Simulation summary

Sc4As3S (Cmmm)
functional: PBEsol
density of states within about 0.2 eV of the Fermi energy: 0.234 states/eV per atom
G_Hill: 63.59 GPa
E_VRH: 156.3 GPa
Hill-averaged Poisson ratio: 0.229
longitudinal sound velocity v_l (polycrystalline): 6.178 km/s
transverse wave speed c_T in a polycrystalline solid: 3.664 km/s